Simulation summary

DFT-HSE06 gives ordered Mg0.5Cd0.5S (#8) a formation energy from the elements of -1.18 eV atom⁻¹.